DFT results

Mg2Pd5Al (100) [Pbam] (13.5 Å film) was studied in HISS, where its vacuum work function equals 4.06 eV.
Ti3MoRh (001) [Cmcm] (6.6 Å film) was studied in r2SCAN+SOC, where its vacuum work function equals 4.48 eV.
The (11-20) surface of MoPd3 [R-3m] (11.0 Å film) was studied in PBEsol, where its vacuum work function equals 4.64 eV.
HfPtZn (100) [Cmcm] (4.3 Å film) was studied in r²SCAN, where its vacuum work function equals 4.51 eV.
Within BEEF-vdW, ordered InP0.4Sb0.6 (010) [Immm] (11.5 Å film) is found to have a vacuum work function of 4.51 eV.
Within HSE06, CaMg5Y4 (110) [P4/mmm] (10.7 Å film) is found to have a vacuum work function of 3.50 eV.
TiPd8 (001) [I4/mmm] (7.7 Å film) was studied in HSE06, where its vacuum work function equals 4.78 eV.
A (0001) slab of Ag4Cu (about 11 Å thick ({111} on the underlying cubic axes)) was studied in PBEsol+D3, where its vacuum work function equals 4.69 eV.